Simulation summary

BaCu2O4 (I41/a)
functional: PET-OMat-S (machine-learned potential)
volume: 14 Å³/atom

Ga6N2SbAs3 (P1)
functional: PET-OMAD-S (machine-learned potential)
volume: 19 Å³/atom